1. LiTlF4 (I4_1/a): HSE computed direct gap Eg^dir 5.02 eV
2. Sb2Te5O16F8 (P1): HSE06+D3 computed direct gap Eg^dir 3.52 eV, mass per unit volume 5.71 g/cm³, ΔE vs. competing phases 14 meV per atom
3. Al2H3F3 (R-3): HSE computed direct gap Eg^dir 4.78 eV
4. orthorhombic CsCaI3 (Pnma): HSE computed direct gap Eg^dir 5.15 eV
5. KYS2 (R-3m): HSE computed direct gap Eg^dir 4.07 eV
6. BaLu2Te4 (Pnma): HSE computed direct gap Eg^dir 1.33 eV
7. K3GaO3 (C2/m): HSE computed direct gap Eg^dir 4.33 eV
8. Cd2Al2S5 (P-4): HSE computed direct gap Eg^dir 3.39 eV